According to r2SCAN+rVV10, AlMe2(OiPr) adsorbed on amorphous SiO2 with 4.1 OH per nm² (coverage 0.69 per nm², intact) (remark: this method missed its lab check; one small patch, and a learned potential made the glass; counts from the monomer, though the vapour can be largely dimers; the surface is metastable, as it has a lower form; at best metastable, as a reacted form is lower in r2SCAN+rVV10) has an E_slab+ads − E_slab − E_ads,free of -1.89 eV.